First-principles data

[SevenNet-l3i5 (machine-learned potential)] VNb₅N₆ [#155] (remark: without LO-TO splitting): ω_max(Γ) = 715 cm⁻¹
[r2SCAN+SOC] PdPt3Ag2S6 [C2/m]: E_mix (ref. Pd₂AgS₃ and Pt₂AgS₃, both P3̄m1) = -6.247 meV atom⁻¹
[LMBJ] B4P2AsSb [P3m1]: calculated minimum direct band gap = 1.487 eV
[DFT-LDA] NiAs-type titanium arsenide, at 4 GPa: DOS within ~0.2 eV of EF = 0.760 states/eV per atom, Fermi-surface average of vF = 3.190 10⁵ m/s
[r2SCAN meta-GGA] ordered NaBeSb₀.₅As₀.₅ [#164], 2/2 SL: volume per atom = 21 Å3/atom
[DFT (PBEsol)] Si₂S₃O [#5], under biaxial strain of +2% in the (010) plane: strain-induced change in total energy = 4.024 meV atom⁻¹, average in-plane stress (tensile positive) = 1.549 GPa
[HSE06 hybrid DFT] ordered In₀.₄Al₀.₆P [#119], at 1 GPa: volume per atom = 22 Å3/atom
[optB88-vdW] Al2SeSBr2 [P-1]: ΔEf = -1.3 eV per atom
[r2SCAN meta-GGA] Mg2GeSe4 [Fd-3m], at 4.5 GPa: volume per atom = 22 Å3/atom
[rVV10] ordered Mg₀.₂₅Cd₀.₂₅Zn₀.₅O [#25]: volume per atom = 13 Å3/atom
[r2SCAN meta-GGA] ZrAuGa₂ [#123]: lowest optical phonon frequency at Γ (imaginary shown as negative) = 59.63 cm⁻¹
[PET-OMAD-S+D3(BJ) (machine-learned potential)] GaAl₂P₃ [#156], uniaxially strained by +3% along [0001], zero transverse strain: strain-induced change in total energy = 8.818 meV atom⁻¹, uniaxial stress (tension positive) = 4.680 GPa
[PET-MAD-S 1.6 (machine-learned potential)] RuCuIn [#129]: G_Hill = 59.68 GPa, E_VRH = 156.6 GPa, stiffness matrix element C11 = 242.0 GPa, stiffness matrix element C12 = 101.4 GPa, stiffness matrix element C13 = 116.8 GPa, stiffness matrix element C33 = 141.5 GPa
[Stillinger-Weber (force field)] ordered Cd₀.₅Hg₀.₂₅Zn₀.₂₅Te [#8]: G_Hill = 18.64 GPa, E_VRH = 49.15 GPa, Voigt-Reuss-Hill Poisson ratio ν_VRH = 0.318, polycrystalline longitudinal sound velocity = 3.304 km/s, polycrystalline transverse sound velocity = 1.705 km/s, Debye temperature from elastic wave velocities = 178.3 K
[r2SCAN50] B2PSb [R3m]: calculated minimum direct band gap = 4.398 eV
[r2SCAN meta-GGA] Nb₃Ni₂ [#139]: density = 8.848 g/cm³, mean nearest-neighbour (NN) spacing = 2.699 angstrom, cell parameter a = 2.737 angstrom, c-axis lattice parameter = 19.85 angstrom, average nearest-neighbor distance at the 12-coordinate Ni site = 2.712 angstrom
[r2SCAN meta-GGA] LaLuNSeF [#12] (remark: doubtful: the cell and its end members may not have kept one structure): E_mix (ref. La₂NSeF and Lu₂NSeF, both C2/m) = 70.01 meV atom⁻¹
[DFT (PBEsol)] dizirconium carbide [#164], with the lattice vectors of Ta₂C: DOS within ~0.2 eV of EF = 0.718 states/eV per atom, Fermi-surface average of vF = 3.532 10⁵ m/s, polarization-averaged intraband plasma energy = 4.602 eV, free-carrier plasma energy in the ab plane = 4.677 eV, free-carrier plasma energy in the c direction = 4.450 eV, product of resistivity and electron mean free path, averaged over directions = 9.313 10⁻¹⁶ Ω m²
[SOGGA11] Ca₄AuCu [#97]: DOS within ~0.2 eV of EF = 0.756 states/eV per atom
[r2SCAN+D3(BJ)-ATM] CuAg₂Al₃S₆ [#5]: mean clamped-ion dielectric constant = 5.528, static refractive index n(0) averaged over directions = 2.351
[DFT (PBEsol)] FeNi₄ [#87]: DOS within ~0.2 eV of EF = 1.265 states/eV per atom, spin polarisation near the Fermi level = -73.10 %, G_Hill = 104.3 GPa, E_VRH = 270.8 GPa, largest on-site spin moment = 2.726 μB, Voigt-Reuss-Hill Poisson ratio ν_VRH = 0.298
[PET-OMAD-S+D3(BJ) (machine-learned potential)] Zn₃ScAlS₆ [#160]: ΔEf = -1.1 eV per atom
[DFT (PBEsol)] Zn4SiGe3N8 [P1]: polycrystalline longitudinal sound velocity = 7.457 km/s, polycrystalline transverse sound velocity = 4.199 km/s, Debye temperature from elastic wave velocities = 624.6 K
[DFT (PBEsol)] PdAg₂ [#164], with the lattice vectors of PdZn₂ (remark: without LO-TO splitting): ω_max(Γ) = 267 cm⁻¹